Simulation summary

## CuZn2P2O8 (P-1, no. 2), (001) surface, 12.3 Å film
HSE06 hybrid DFT results
avg. NN distance rNN: 1.626 Å
vertical distance between the film's topmost and bottommost nuclei: 10.68 Å
shortest interatomic contact: 1.514 Å

## Pt4Pd3Al (I4/mmm, no. 139), neutral aluminum on the palladium site (Al_Pd) (next to 4 Pd and 8 Pt), 32-atom cell, from the pure elements
DFT (PBEsol) results
E_f: -2.30 eV

## In7GaTe2Se6 (Pm, no. 6), neutral indium vacancy defect (Vac_In) (site 2 of 7), 32-atom cell
rVV10 results
remark: doubtful
total magnetization of the cell: 0.308 Bohr magnetons
highest spin moment of any atom: 0.030 Bohr magnetons

## Ba3Mg3Au6ZnCd2 (C2, no. 5)
SevenNet-l3i5 (machine-learned potential) results
volume: 26.1 Å³ per atom

## Co2Mn3O8 (C2/m, no. 12), neutral manganese on the cobalt site (Mn_Co), 26-atom cell, from the pure elements
r2SCAN+rVV10 results
remark: doubtful: it includes the strain energy of another functional's geometry
E_f: -1.82 eV

## K2PbSSe (P2_1/m, no. 11)
HSE06 hybrid DFT results
volume: 37.0 Å³ per atom

## Hf2TiNi4Ge4 (Immm, no. 71), neutral nickel on the germanium site (Ni_Ge) (9-fold site), 33-atom cell
vdW-DF3-opt2 results
density of states N(E) averaged over approximately EF ± 0.4 eV: 0.553 states/eV per atom

## TaNi4Ga (C2/m, no. 12), (100) surface, 4.2 Å film
HISS results
calculated band-gap energy: 0.00 eV